Simulation summary

According to ωB97M-V//ωB97X-D3(BJ), gaseous POBr (name: bromooxophosphorus) has a ground-state spin multiplicity (2S + 1) of 1.

At the ωB97M-V//ωB97X-D3(BJ) level, gaseous CuBr2⁺ (cation of: copper dibromide) (remark: a ground state's spin is unsure) shows a ground-state spin multiplicity (2S + 1) of 3.

At the ωB97M-V//ωB97X-D3(BJ) level, gaseous RuF3 (name: ruthenium trifluoride) shows a ground-state spin multiplicity (2S + 1) of 4.

At the ωB97M-V//ωB97X-D3(BJ) level, gaseous V(NMe2)⁻ (anion of: (dimethylamido)vanadium) shows a ground-state spin multiplicity (2S + 1) of 4.

At the ωB97M-V//ωB97X-D3(BJ) level, gaseous CoCl(OH) (name: chloro(hydroxo)cobalt) shows a ground-state spin multiplicity (2S + 1) of 4.

According to ωB97M-V//ωB97X-D3(BJ), gaseous Mo(NH2)2 (name: diamidomolybdenum) has a ground-state spin multiplicity (2S + 1) of 5.

At the ωB97M-V//ωB97X-D3(BJ) level, gaseous CuH(hfac)⁻ (anion of: (hexafluoroacetylacetonato)hydridocopper) shows a ground-state spin multiplicity (2S + 1) of 1.

At the ωB97M-V//ωB97X-D3(BJ) level, gaseous OsOCl2⁻ (anion of: dichlorooxoosmium) shows a ground-state spin multiplicity (2S + 1) of 2.

According to ωB97M-V//ωB97X-D3(BJ), gaseous CuH(dmap) (dmap: 1-dimethylamino-2-propoxide) has a spin multiplicity of the ground state of 2.

At the ωB97M-V//ωB97X-D3(BJ) level, gaseous ZnI⁺ (cation of: zinc monoiodide) shows a ground-state spin multiplicity (2S + 1) of 1.

At the ωB97M-V//ωB97X-D3(BJ) level, gaseous SbHBr⁺ (cation of: bromohydridoantimony) shows a ground-state spin multiplicity (2S + 1) of 1.

According to ωB97M-V//ωB97X-D3(BJ), gaseous CoMe2⁺ (cation of: dimethylcobalt) has a ground-state spin multiplicity (2S + 1) of 3.